DFT results

Q: What does WC give for a (100) thin film of SrPdAl3 intermetallic (about 13 Å thick)?
A: The electron work function is 3.43 eV.

Task: estimate the hybrid DFT (HSE06) result for I substituting for Se in MgCu2SnSe4 in P-42m (1 in 16) (remark: doubtful: the average over energy may be far from the value at the Fermi level itself, and can even change the other way).
Answer: DOS near E_F (about ±0.4 eV) 0.085 states/eV per atom

Task: estimate the SOGGA result for a neutral F interstitial defect in cubic ordered BaZr0.5Ti0.5O3 in Fm-3m (30-atom cell).
Answer: total spin moment m_s of the cell 1 Bohr magnetons and largest single-site spin moment (m_max) 0.467 Bohr magnetons

Task: estimate the DFT (LDA) result for the (100) surface of TiNi5Cu2 in I4/mmm (5.4 Å film).
Answer: DOS near E_F (about ±0.2 eV) 0.923 states/eV per atom

Task: estimate the DFT-PBEsol result for neutral antisite Sn on the Ge sublattice in tetragonal strontium tin germanide Sr2SnGe2 in P4/mbm (30-atom cell, from the pure elements) (remark: doubtful: the cell's symmetry or starting geometry may have kept it from a lower structure).
Answer: formation energy 0.09 eV

Task: estimate the HISS result for a (001) slab of orthorhombic Au5Ag6Ga intermetallic in Immm (17.9 Å film).
Answer: electron work function 4.48 eV

Task: estimate the BEEF-vdW result for the (100) surface of Hf5N4 in I4/m (14.2 Å film).
Answer: DOS near E_F (about ±0.2 eV) 0.469 states/eV per atom

Q: What does hybrid DFT (HSE06) give for BeZn3S4 in P-43m?
A: The calculated band gap is 3.96 eV.

Q: What does DFT-PBEsol give for the (11-20) surface of RbScGeCl6 in P312 (13.3 Å film)?
A: The EA is 3.37 eV.

Task: estimate the DFT-PBEsol result for a (010) slab of monoclinic AgGa4Al3 intermetallic in C2/m (4.3 Å film) (remark: doubtful).
Answer: DOS near E_F (about ±0.2 eV) 0.411 states/eV per atom

Q: What does vdW-DF2 give for tetragonal platinum silicide Pt2Si in I4/mmm?
A: The DOS near E_F (about ±0.4 eV) is 0.276 states/eV per atom.

Q: What does SevenNet-l3i5 (machine-learned potential) give for tetragonal manganese iron hafnium silicide MnFeHfSi2 in I-4m2?
A: The incompressibility is 158 GPa.

Q: What does rVV10 give for a Re substitutional on Ti in 1T-TiSe2 (11.1% Re)?
A: The cell length a is 3.541 angstrom, the lattice parameter c is 6.136 angstrom, the average distance from the dopant site to its 6 nearest neighbors is 2.584 angstrom and the per-atom volume change ΔV/V_0 is -1.042 %.

Task: estimate the DFT (r2SCAN) result for triclinic C5 Hf4 Mo1 N1 Nb1 in P1.
Answer: atomic volume 11.7 Å3/atom

Q: What does PBEsol+DMFT give for the (110) surface of Fe3PtPd2 in Pmmm (6.5 Å film)?
A: The maximum dynamically screened moment of a d shell in the paramagnetic state is 2.876 Bohr magnetons and the maximum instantaneous local moment of a d shell is 2.980 Bohr magnetons.

Q: What does DFT (r2SCAN) give for a P substitutional on S in monoclinic ordered CuAlS0.5Te1.5 in C2 (1 in 4)?
A: The substitutional energy is 1.41 eV.